Simulation summary

We ran DFT (LDA) on SnGeSi2O8 in Pmmm and found that its CBM effective mass is 0.30 m0.
When Mg2PBr in No. 156 is calculated with PBE+D3+SOC, the CBM effective mass is 0.20 m0.
When SnMgO2 in P4mm is calculated with PBE+D3(BJ), the CBM effective mass is 0.50 m0.
When PbSrHfSnO6 in No. 47 (at 9 GPa) is calculated with DFT-PBE, the CBM effective mass is 0.51 m0.
We ran DFT-PBEsol on YLaSiGeO7 in No. 1 ((010) biaxial strain, ε = +2.4%) and found that its CBM effective mass is 0.50 m0.
We ran PBE+D3 on orthorhombic magnesium silicon nitride ((010) biaxial strain, ε = +1%) and found that its CBM effective mass is 0.34 m0.
We ran r2SCAN+D4 on MgZn6O7 in No. 44 ((001) biaxial strain, ε = +1%) and found that its CBM effective mass is 0.21 m0.
We ran GFN1-xTB (tight binding) on 33R-silicon carbide in No. 160 and found that its CBM effective mass is 0.58 m0. Experimentally, SiC (α, P63mc) has an electron mass of 0.6 m_e (averaged effective mass).
When NaLiTa2O6 in No. 155 is calculated with DFT-r2SCAN (remark: doubtful), the CBM effective mass is 0.61 m0.
We ran DFT (LDA) on AlBNAs in P-6m2 and found that its CBM effective mass is 0.25 m0.
We ran DFT-PBEsol on W2MoO9 in Cmmm (+2% uniaxial strain along [010], other dimensions held) (remark: doubtful: the gap is so narrow that the bands may be inverted) and found that its CBM effective mass is 0.22 m0.
When ZrTi3O8 in No. 8 (under biaxial strain of +3% in the (010) plane, other dimensions fixed) is calculated with DFT-PBEsol, the CBM effective mass is 0.84 m0.
We ran DFT (LDA) on Pb3HfZr2O9 in No. 156 and found that its CBM effective mass is 0.36 m0.
We ran DFT-r2SCAN on PbSrZr2O6 in No. 25 (remark: doubtful) and found that its CBM effective mass is 1.17 m0.
When Cd3In2GeO8 in No. 8 (-2% axial strain in the [100] direction) is calculated with DFT (LDA), the CBM effective mass is 0.16 m0.
We ran PBEsol+D3(BJ) on Mg2InAl3O8 in No. 8 (under biaxial strain of -2.4% in the (100) plane, other dimensions fixed) and found that its CBM effective mass is 0.36 m0.
When LiAgP2S6 in No. 5 ((010) biaxial strain, ε = -1%) is calculated with PW91, the CBM effective mass is 1.79 m0.
When SrHgO2 in No. 62 is calculated with DFT-PBE, the CBM effective mass is 0.32 m0.
When an ultrathin sheet of GeSnI4 is calculated with DFT-PBE, the CBM effective mass is 0.26 m0.
We ran DFT (LDA) on h-boron nitride in No. 194 (+2.25% shear deformation between [11-20] and [1-100]) and found that its CBM effective mass is 0.51 m0.
We ran revPBE on MgCd2ZnS4 in No. 156 and found that its CBM effective mass is 0.18 m0.
When InAg7O4 in No. 10 is calculated with PBE+D3(BJ) (remark: doubtful: the gap is so narrow that the bands may be inverted), the CBM effective mass is 0.64 m0.
When Mg2SnGeO6 in No. 146 is calculated with LAK, the CBM effective mass is 0.33 m0.
We ran LAK on Ca3Ti2SnO9 in No. 6 (using the Pb3Ti2SnO9 cell parameters) and found that its CBM effective mass is 0.93 m0.
We ran DFT-PBEsol on Zn2SO in No. 8 (+1.5% shear deformation between [001] and [100]) and found that its CBM effective mass is 0.16 m0.
When Ge4STe3 in No. 6 is calculated with GLLB-SC (remark: doubtful), the CBM effective mass is 0.20 m0.
When CsNbWO6 in No. 74 ((100) biaxial strain, ε = +4.5%) is calculated with DFT-PBEsol (remark: doubtful), the CBM effective mass is 0.85 m0.
We ran PBE+D3(BJ) on Hf4SSe7 in No. 8 ((100) biaxial strain, ε = +1.2%) (remark: doubtful) and found that its CBM effective mass is 0.48 m0.
We ran mBJ on SnGe3Si2N8 in No. 5 and found that its CBM effective mass is 0.32 m0.
When WMoS2Se2 in No. 6 ((001) biaxial strain, ε = +1.5%) is calculated with PBE+D3(BJ), the CBM effective mass is 0.69 m0.
When Ca2PbBr6 in P-3m1 is calculated with LAK, the CBM effective mass is 0.75 m0.
We ran rVV10 on Ge2As2Te5 in No. 164 (remark: doubtful: the k-points may have missed a band edge, or a crossing of bands) and found that its CBM effective mass is 0.08 m0.